First-principles data

Calculations on Cl loss from SiCl₄* to give SiCl₃* and Cl* on the Si-terminated (101̄2) facet of TaSi₂ already carrying 15.7 F adatoms per nm² (slab cell with a surface area of 1.53 nm²) with harmonic transition-state theory on rev-vdW-DF2 (remark: this method missed its lab check on clean surfaces' barriers; the layer has a lower arrangement that the search missed; the barrier may be far too high, as the path may not begin at the reactant's lowest pose; the surface itself rearranges; counts from the reactant's rearranged layer; the top may be too high, as its layer is in a higher form than the reactant's; the search may have missed a lower arrangement of the layer; may include a further rebuilding of the surface; may be too fast, as any rise to the separated fragments isn't counted) yield a common logarithm of the reaction probability per surface collision from the gas phase at 300 °C, layer blocking not included of -19.7. Calculations on the reactant complex of the gas-phase protolysis CoCl2 + CH3CH(CH3)OH → Co(CH3CH(CH3)O)Cl + HCl (quartet) with PBE0-D3(BJ)//ωB97X-D3(BJ) (remark: not checked against measurements) yield an enthalpy change from the free reactants at 298 K of -97.5 kJ mol⁻¹. Calculations on an O vacancy with added H and F near the interface of HfO2/SiO2 on Si0.75Ge0.25(001) strained to Si (0.1 Å into the amorphous SiO2 from interface 1, the upper (001) face of Si0.75Ge0.25 against SiO2) with DFT-HSE06 (remark: one site in one model) yield a net magnetic moment (spin only) in charge state 0 of 0.00 Bohr magnetons. Calculations on B bound to the C vacancy in tungsten monocarbide (space group P6̄m2, #187) (B with 6 W and 2 C neighbors, incl. vacancy formation, μ_B from B₂H₆ with H₂ released, μ_C from pure C) with RPBE on rescaled r2SCAN geometries (remark: not checked against measurements) yield an E_sol (no ZPE) of 0.81 eV and an energy of solution corrected for zero-point vibrations using r2SCAN frequencies of 0.51 eV.